Simulation summary

formula & system & theory & remark & monolayer formation energy per molecule from the uncoated substrate and the vapor (negative values favorable) [eV] \\
\hline
(100) face of bare copper & ordered monolayer of the phosphonic acid C10H6F17O3P (R-PO(OH)2 → RPO3* + H2, R = 1H,1H,2H,2H-perfluorodecyl), areal density 3.16 nm⁻², 1-molecule supercell & optB88-vdW on rev-vdW-DF2 geometries & not checked against measurements & -2.54 \\
hydroxylated α-Al2O3(0001), with 15.3 bridging OH per nm² & ordered monolayer of the aminosilane C14H16F17NSi (O-H* + R-SiMe2(NMe2) → O-SiMe2R* + HNMe2, R = 1H,1H,2H,2H-perfluorodecyl), 3.41 molecules per nm², 2 per cell & BEEF-vdW on rev-vdW-DF2 geometries & not checked against measurements & 1.47 \\